First-principles data

1. Ti2BiKO6 in R3: hybrid DFT (HSE06) net magnetic moment μ 0.00 μ_B/atom
2. AuSiAs in P213: DFT (PBE) net magnetic moment μ 0.00 μ_B/atom
3. Na2PdS2 in Immm: r²SCAN+rVV10 net magnetic moment μ 0.00 μ_B/atom
4. Sn20Cu3K4 in R3: r²SCAN+rVV10 net magnetic moment μ 0.00 μ_B/atom
5. LaNaS2 in R-3m: DFT (r2SCAN) net magnetic moment μ 0.00 μ_B/atom
6. IrNbB in Pnma: DFT (PBE) net magnetic moment μ 0.00 μ_B/atom
7. BiTl2AuBa in Cmcm: DFT (r2SCAN) net magnetic moment μ 0.00 μ_B/atom
8. Sn2SbPS6 in Cmc21: r²SCAN+rVV10 net magnetic moment μ 0.00 μ_B/atom
9. CrB-type NbB: DFT (r2SCAN) net magnetic moment μ 0.00 μ_B/atom
10. rhombohedral perovskite NiLaO3: DFT (r2SCAN) net magnetic moment μ 0.20 μ_B/atom
11. RbScS2O8 in P-3: DFT (r2SCAN) net magnetic moment μ 0.00 μ_B/atom
12. Li2HPO4 in Pmn21: DFT (PBEsol) net magnetic moment μ 0.00 μ_B/atom
13. Zr2CP in P63/mmc: DFT (r2SCAN) net magnetic moment μ 0.00 μ_B/atom
14. In2LaBa in Pmma: DFT (r2SCAN) net magnetic moment μ 0.00 μ_B/atom
15. Zr2IrCu in Fm-3m: DFT (PBE) net magnetic moment μ 0.00 μ_B/atom
16. MnCdLi2F6 in R3: r²SCAN+U (remark: the magnetic order is undecided) net magnetic moment μ 0.50 μ_B/atom
17. TaO4Cl in P21: DFT (r2SCAN) net magnetic moment μ 0.00 μ_B/atom
18. Be2Rh in I4/mmm: DFT (r2SCAN) net magnetic moment μ 0.00 μ_B/atom
19. SnPO3F in P21/c: r²SCAN+rVV10 net magnetic moment μ 0.00 μ_B/atom
20. ScRa2AsO6 in Fm-3m: DFT (r2SCAN) net magnetic moment μ 0.00 μ_B/atom
21. La2GeI2 in R-3m: rev-vdW-DF2 net magnetic moment μ 0.00 μ_B/atom
22. α-SnSe in Pnma: vdW-DF3-opt2 net magnetic moment μ 0.00 μ_B/atom
23. Ba2YTiO6H in Cm: DFT (r2SCAN) net magnetic moment μ 0.00 μ_B/atom
24. Sn2NaP2 in R-3m: DFT (r2SCAN) net magnetic moment μ 0.00 μ_B/atom
25. BeCs3I5 in I4/mcm: r²SCAN+rVV10 net magnetic moment μ 0.00 μ_B/atom
26. SnMn2S4 in Cmmm: r²SCAN+rVV10 net magnetic moment μ 0.00 μ_B/atom
27. La3Sb2Te in Immm: r²SCAN+rVV10 net magnetic moment μ 0.00 μ_B/atom
28. NaInS2 in R-3m: r²SCAN+rVV10 net magnetic moment μ 0.00 μ_B/atom
29. K4Si3B3O12Cl in P-43n: r²SCAN+rVV10 net magnetic moment μ 0.00 μ_B/atom
30. ULu2O6 in Immm: DFT (r2SCAN) net magnetic moment μ 0.00 μ_B/atom
31. Ti3Sb in Cmme: DFT (r2SCAN) net magnetic moment μ 0.00 μ_B/atom
32. AgFeCaAs2 in P21/c: hybrid DFT (HSE06) net magnetic moment μ 0.00 μ_B/atom